DFT results

Cr3Se8 [R-3]; r²SCAN; Cr 3d PDOS at EF (states/eV/Cr atom): 0.027; Se 4p PDOS at EF (states/eV/Se atom): 0.023